{"formula": "CoCuAl12", "sg": "Cmmm", "xc": "r²SCAN-L", "remark": "doubtful: it includes the strain energy of another functional's geometry", "formation energy referenced to the I4/mmm phases of CuAl6 and CoAl6 [meV per atom]": 7.008}